[rev-vdW-DF2] surface step CHCCCHCCHO* + O* → CHCCCHCCO* + OH* on the (100) face of iridium (remark: this method missed its lab check; close to its periodic image, so may depend on the cell's size): activation barrier from the separately adsorbed reactants = 1.59 eV